Simulation summary

According to r²SCAN-D4//ωB97X-D3(BJ), the reaction SiHF(g) → SiF(g) + H(g) (remark: not checked against measurements) has a bond dissociation energy at 0 K of 3.01 eV.
At the B2GP-PLYP-D3(BJ)//ωB97X-D3(BJ) level, the gas-phase dissociation tBuSH → (CH3)2CSH + CH3 (parent molecule: tert-butanethiol) (remark: not checked against measurements) shows a bond dissociation energy at 0 K of 3.40 eV.
According to CCSD(T)//ωB97X-D3(BJ), the reaction CF$_2$BrI(g) → CF$_2$I(g) + Br(g) (remark: not checked against measurements) has a bond dissociation energy at 0 K of 2.67 eV.
At the B2GP-PLYP-D3(BJ)//ωB97X-D3(BJ) level, bond scission in a free FeI$_2$(CO)$_4$ molecule to form FeI$_2$(CO)$_3$ and CO (remark: not checked against measurements; a ground state's spin is unsure) shows a bond dissociation energy at 0 K of 1.56 eV.